First-principles data

trigonal TiMoN₂ (P3m1), -2% biaxial strain in the (0001) plane by PBE => out-of-plane strain ε⊥ for the (0001) orientation 1.001 %
trigonal H₂CoO₂ (P3̄m1), -1.5% biaxial strain in the (0001) plane, other dimensions held by rev-vdW-DF2 => net spin moment 0.60 Bohr magnetons per atom